1. monoclinic Sm3SiS6Cl (P21): r²SCAN density 4.74 g/cm³, energy above competing phases 19 meV/atom; vs lab value: Sm3SiS6Cl (hexagonal): density 4.796 g/cm³ (single crystal, calculated from X-ray cell)
2. trigonal GaGeO3 (P-31m): PBEsol density 5.05 g/cm³, energy above competing phases 44 meV/atom